DFT results

transition-state theory on optB88-vdW//r2SCAN+rVV10 gives the reaction O-[C3H9Si]* + SiH2(NEt2)2 → O-SiH2(NEt2)* + [C3H9Si]NEt2 (SiH2(NEt2)2 = bis(diethylamino)silane) at a full inhibitor layer of (dimethylamino)trimethylsilane (bound by SiMe3(NMe2) + H* → SiC3H9* + C2H7N; 2.8 per nm²), less one molecule per cell, on non-crystalline SiO2 with 4.1 surface OH groups per square nanometer (in-plane cell area 1.45 nm², pressure of the gas 10 Pa) (remark: not checked against measurements; from a constrained structure, not a true saddle; one patch of a glass that a learned potential made; the slab has a lower form; with estimated vibrations) a log10 of net reaction events per site per second at 150 °C, disregarding competing reactions of -19.5, a log10 of net reaction events per site per second at 250 °C, disregarding competing reactions of -16.5 and a log10 of net reaction events per site per second at 350 °C, disregarding competing reactions of -14.4.
transition-state theory on r2SCAN+rVV10 gives the reaction N-H* + Ru(PhEt)(Et-chd) → N-Ru(Et-chd)(PhEt·H)* (Ru(PhEt)(Et-chd) = (1-ethyl-1,4-cyclohexadiene)(ethylbenzene)ruthenium) at a full inhibitor layer of butanal (bound by butanal → C4H8O*; 0.9 per nm²) on a-Si3N4 with 4.3 NH2/nm² and 4.3 NH/nm² (in-plane cell area 1.16 nm², pressure of the gas 10 Pa) (remark: not checked against measurements; an unconfirmed saddle; its edge-sharing tetrahedra may be unusually reactive; one patch of a glass that a learned potential made; the product can fall back, so it assumes a further step that takes 1 s; the slab has a lower form; with estimated vibrations) a log10 of net reaction events per site per second at 150 °C, disregarding competing reactions of -18.5, a log10 of net reaction events per site per second at 250 °C, disregarding competing reactions of -18.0 and a log10 of net reaction events per site per second at 350 °C, disregarding competing reactions of -17.6.
transition-state theory on optB88-vdW//r2SCAN+rVV10 gives the reaction O-H* + Mo(NtBu)2(NMe2)2 → O-Mo(NtBu)2(NMe2)* + HNMe2 (Mo(NtBu)2(NMe2)2 = bis(tert-butylimido)bis(dimethylamido)molybdenum) on non-crystalline Al2O3 with 7.2 surface OH groups per square nanometer (in-plane cell area 2.22 nm², pressure of the gas 10 Pa) (remark: r2SCAN+rVV10 missed its lab check on sticking probabilities; includes a surface proton's move; no saddle was found; one patch of a glass that a learned potential made; the path is probably at a poor site; the slab has a lower form) a log10 of net reaction events per site per second at 150 °C, disregarding competing reactions of 3.1, a log10 of net reaction events per site per second at 250 °C, disregarding competing reactions of 2.6, a log10 of net reaction events per site per second at 350 °C, disregarding competing reactions of 2.1 and a log10 of net reaction events per site per second at 450 °C, disregarding competing reactions of 1.8.